Simulation summary

Within r2SCAN with a full core hole, an O atom (of a hydroxyl; neighbours Ga at 1.92 Å (which has 5 O), Zn at 2.09 Å (4 O), Zn at 2.13 Å (4 O); H at 0.979 Å; 0.98 Å from the defect) at interstitial H (charge +1; as a hydroxyl; nearest metals Zn at 2.4 Å, Zn at 2.4 Å, Zn at 2.4 Å, Ga at 2.4 Å and In at 2.7 Å) in a-InGaZnO4 (low density, 5.53 g/cc) (1 eV broadening, energy scale calibrated to ZnO's measured peak) (remark: such values missed their lab check; a learned potential made the glass) is found to have an O K-edge absorption onset at a cross section of 0.25 Mb of 534.07 eV, an O K-edge XAS centroid (528–548 eV) of 539.32 eV, a 1st peak energy in O K-XANES (of 2 peaks) of 537.1 eV and a position of the 2nd of 2 oxygen K-edge absorption peaks of 539.2 eV.